Simulation summary

[PBEsol] Nb4Cu3 (space group Cmmm), Fe substituting for Cu, 1 in 12: substitution energy = -0.1 eV
[PBEsol] Cd5ZnS2Se4 (space group Cm), Sb substituting for Se (site 3 of 4), 1 in 12: substitution energy = 2.3 eV
[r2SCAN+D3(BJ)-ATM] SrIn2P2 (space group R-3m), Cd atom occupying an In lattice site, 1/14 substitution (remark: doubtful): substitution energy = 0.6 eV
[PBEsol] chalcopyrite ZnSnAs2, Sc atom occupying a Sn lattice site, 1/10 substitution (remark: doubtful): substitution energy = -0.7 eV
[PET-OMat-S (machine-learned potential)] MoFeIr6 (space group P4/mmm), Nb atom occupying a Mo lattice site, 1/4 substitution (remark: not the ground state): substitution energy = -0.8 eV
[r2SCAN+rVV10+SOC] AgCuCdGeSe4 (space group I-4), Tl atom occupying a Cd lattice site, 1/4 substitution (remark: doubtful: it includes the strain energy of another functional's geometry): substitution energy = 1.2 eV
[r2SCAN+rVV10] Sn2Ge2Se3Te (space group Pm), I atom occupying a Te lattice site (3-fold site), 1/4 substitution: substitution energy = 0.3 eV
[BEEF-vdW] Fe2CoSn (space group F-43m), In atom occupying a Sn lattice site, 1/8 substitution (remark: doubtful: it includes the strain energy of another functional's geometry): substitution energy = 0.5 eV
[r2SCAN] SrNiSiN (space group P4/nmm), As atom occupying a N lattice site, 1/8 substitution: substitution energy = 2.1 eV
[vdW-DF-C09] Hf2InTe4 (space group P2/m), Ta atom occupying a Hf lattice site (site 1 of 2), 1/8 substitution (remark: doubtful: it includes the strain energy of another functional's geometry): substitution energy = 1.9 eV
[r2SCAN] L12 CrPt3 (space group Pm-3m), Ta substituting for Cr, 1 in 8: substitution energy = -2.2 eV
[r2SCAN] TiMoC2 (space group R-3m), Nb atom occupying a Mo lattice site, 1/7 substitution: substitution energy = -1.3 eV